Calculated properties

Mo self-adatom on Mo(110) with 25 at.% Zn in the outermost layer | r2SCAN+rVV10 (remark: the added element's arrangement is assumed) | distance to the nearest Mo atom (at its lowest site): 2.37 Å | height above the clean surface's outermost atom (at its lowest site): 1.58 Å | Bader charge (at its lowest site): -0.09 e | magnitude of its Hirshfeld spin moment (at its lowest site): 0.00 μB